GdNiBC (P4/nmm) by DFT-r2SCAN -> ρλ figure of merit along the worst transport axis 31.3 ×10⁻¹⁶ Ω m², current spin polarisation P 21 %